DFT results

Crystal & System & Theory & Result \\
\hline
polar Pca2₁ HfO$_2$ containing Sr on 3.12% of cation sites together with compensating O-site vacancies on 1.56% of O sites & (001) film at -2% biaxial strain, one quasi-random Hf31SrO63 cell & r2SCAN+rVV10 & effective coordination number (ECN) of Sr 6.2; mean interatomic distance from Sr to its bonded neighbors 2.418 Å; effective coordination number (ECN) of Hf 6.7; mean interatomic distance from Hf to its bonded neighbors 2.113 Å; effective coordination number (ECN) of O 3.4; mean interatomic distance from O to its bonded neighbors 2.113 Å \\
polar Pca2₁ ZrO$_2$ containing Sr on 3.12% of cation sites together with compensating O-site vacancies on 1.56% of O sites & (111) film at -3% biaxial strain, one quasi-random Zr31SrO63 cell & r2SCAN+rVV10 & effective coordination number (ECN) of Sr 6.3; mean interatomic distance from Sr to its bonded neighbors 2.422 Å; effective coordination number (ECN) of Zr 6.6; mean interatomic distance from Zr to its bonded neighbors 2.122 Å; effective coordination number (ECN) of O 3.3; mean interatomic distance from O to its bonded neighbors 2.123 Å \\